N dangling bond (backed by three Ga) with added F near the interface of Al2O3 on GaN(0001), depth 1.3 Å in the GaN, N-polar (000-1) face against Al2O3, interface 2 by DFT (r2SCAN) (remark: one site in one model; a lower structure may be missing; the passivant doesn't stay bonded at the defect; the defect moves or rebonds away from this site; the same calculation in HSE06 missed its lab check) → Fermi level position above the GaN VBM where the stable charge state changes between 0 and -1 0.69 eV, Fermi level position above the GaN VBM where the stable charge state changes between -1 and -2 1.44 eV